Computed values

formula	space group	method	real permittivity ε′ at 633 nm	optical dielectric constant (imaginary part, 633 nm)
Ba5Au4Zn	P4/mmm	r2SCAN meta-GGA	-3.0	6.3
Mg2Ga13	R-3m	r2SCAN meta-GGA	-17	45
Ta2Nb5Au	I4/mmm	r2SCAN meta-GGA	-12	28
ordered Sr0.5Ca0.5ZnSi	P-3m1	r2SCAN meta-GGA	8.9	26
LaY2Ir9	R-3m	r2SCAN meta-GGA	-10	33
Co2PdSe6	C2/m	r2SCAN+rVV10	3.1	18
ZrTiMoCu	F-43m	r2SCAN meta-GGA	-4.5	26
LiMgHf2Rh4	R-3m	r2SCAN meta-GGA	-6.4	11
Ta6NbRu	I4/mmm	r2SCAN meta-GGA	-2.3	23
DyNiGe2	Immm	r2SCAN meta-GGA	4.3	19
Sc4ZrCo	P4/mmm	r2SCAN meta-GGA	-1.2	15
Pd6Cu2Au	Fmmm	r2SCAN meta-GGA	-13	17